Simulation summary

formula  symmetry  system  method  remark  result
AgAuCl4  -  sheet  DFT-HSE06  -  E_vac − E_VBM 7.7 eV
Mg2Pt3Al  Cmmm  (010)-oriented surface, 6.2 Å thick layer  DFT-r2SCAN  doubtful  average DOS within approximately ±0.2 eV of the Fermi level 0.321 states/eV per atom
La6CN2  P-1  (110) surface, 9.2 Å film  OFR2  doubtful: it includes the strain energy of another functional's geometry  surface formation energy 0.8 J m⁻²
PrAl2Si2  P-3m1  (10-11)-oriented surface, 6.4 Å thick layer  DFT-PBEsol  doubtful  average DOS within approximately ±0.2 eV of the Fermi level 1.558 states/eV per atom
Rh4PtAl5  P4/mmm  -  DFT-HSE06  doubtful: it includes the strain energy of another functional's geometry  formation energy -1.3 eV atom⁻¹
NaRhSe2  R-3m  Ni_Rh defect, 1 out of 7  DFT-PBEsol  -  substitution energy E_sub 0.7 eV
Eu2Zn4Si3Ge  Amm2  -  DFT-HSE06  -  calculated E_gap 0.0 eV
Sn2HfSiO6  R3  sheet, thickness of 3 layers  HSEsol  doubtful  EA 2.2 eV
In2Ga2AlAs5  I-4m2  -  PET-OMAD-S (machine-learned potential)  -  formation energy -0.3 eV atom⁻¹
Tl2HSBr  P21/m  (100) surface, 6.0 Å film  DFT (LDA)  -  E_vac − E_VBM 5.1 eV
Au4InBi  Cmcm  Pb_In defect, 25% Pb-doped  r²SCAN-L  doubtful  average DOS within approximately ±0.4 eV of the Fermi level 0.335 states/eV per atom
lithium hexafluoroplumbate  R3  Ni_Li defect (site 1 of 2), 1 out of 8  PBEsol+U  doubtful: the moment doesn't fit the electron count, so bands are partly filled on this k-mesh  total magnetic moment per cell 2.21 Bohr magnetons; largest atomic spin magnetic moment 1.832 Bohr magnetons